crystal	case	functional	remark	result
unsupported (111) nanosheet comprising 5 cationic layers of m-Hf$_{0.5}$Zr$_{0.5}$O$_2$ (P21/c)	alternating planes of hafnium and zirconium, uptake of 4 H$_2$O per 49 Å² cell on each face	one-shot HSE06 on r2SCAN+rVV10 orbitals and geometries	the same calculation in r2SCAN+rVV10 missed its lab check	surface energy (mean of both faces, relative to the crystal and free H2O at 0 K) -0.1 J/m²; energy change from the bare film (per H2O taken up, negative if favorable) -1.041 eV
freestanding HfO$_2$ membrane with (100) faces and 8 cation layers, derived from the tetragonal P42/nmc polymorph	indexed in a 3.6 × 3.6 × 5.2 Å basis, double-sided H$_2$O adsorption, 4 per side per 37 Å² cell	PBEsol on r2SCAN+rVV10 geometries	the same calculation in r2SCAN+rVV10 missed its lab check; it may have no barrier to the lower form; only metastable	surface energy (mean of both faces, relative to the crystal and free H2O at 0 K) -0.6 J/m²
vacuum-separated ZrO$_2$ (100) slab containing 3 cation planes and constructed from the antipolar orthorhombic structure (space group Pbca)	indices in the a, b, c = 10.1, 5.3, 5.1 Å setting, adsorbate-free	LDA on r2SCAN+rVV10 geometries	not checked against measurements; it may have no barrier to the lower form; only metastable	surface energy (mean of both faces) 2.3 J/m²; energy relative to the bulk monoclinic (P21/c) phase 1288.2 meV per cation; magnitude of the difference between its faces' vacuum levels 0.32 eV